Simulation summary

- Ba3PbSbSe2Br [No. 71]: r2SCAN (remark: doubtful: the cell and its end members may not have kept one structure) Ba4SbSe2Br–Pb4SbSe2Br mixing energy (I4/mmm endmembers as reference) 8.347 meV atom⁻¹